At the DFT-LDA level, Y2Ni3MnGe4 (P-4m2) shows a DOS within ~0.2 eV of E_F of 0.582 states/eV per atom, a spin polarisation near the Fermi level of 2.55 % and a highest spin magnetic moment among all atomic sites of 1.993 μB.

At the DFT (PBEsol) level, MgCd2Zn2O5 (I-4m2) shows a lowest Γ-point phonon frequency excluding acoustic modes (imaginary reported as negative) of 52.86 cm^-1, a strong-absorption onset (α = 10 μm⁻¹) of 2.159 eV, a reflectivity at 589 nm of 14.35 %, a real part of the complex refractive index at 589 nm of 2.091, an absorption index k at 589 nm of 0.460 and a real part of the complex refractive index at 193 nm of 2.008.

According to DFT-LDA, B2 CoGa (Pm-3m) (+3.6% uniaxial strain along [001], other dimensions held) has a computed band-gap energy of 0.0 eV.

According to DFT-LDA, Sr4CoAg3 (R-3m) (remark: not the ground state) has a net spin moment of 0.0 Bohr magnetons per atom.

At the HSE06 hybrid DFT level, AgAlGeSe4 (I-4) shows a computed band-gap energy of 2.4 eV. Measurements on AgAlGeSe4 (phase not stated) find a band gap of 2.02 eV.

At the rVV10 level, C12H18P2O5 (P1) (at 1.5 GPa) shows a hole conductivity effective mass (directional harmonic mean) of 1.004 mₑ.

According to TM, Fe5Ni2 (C2/m) (remark: doubtful: it includes the strain energy of another functional's geometry) has an E_f of 0.0 eV/atom.

At the r2SCAN meta-GGA level, CaAl2Te4 (I422) ((110) biaxial strain, ε = +1%) shows an average volume per atom of 33 Å³ per atom.

According to PET-OMAD-S (machine-learned potential), Cd2SnSe3S (Cm) (ordered Cm structure with 50% unlike-atom pairs) has an incompressibility of 31 GPa.

At the HSE06+D3(BJ) level, C16H6Cl2N4 (P21/c) (at 4 GPa) shows an electron band mass of 1.62 mₑ.

At the r2SCAN+D3(BJ)-ATM level, SrSO (Imm2) shows a computed band-gap energy of 1.8 eV.

According to DFT-LDA, Zr2Ni3Si4 (P-3m1) has a computed band-gap energy of 0.0 eV.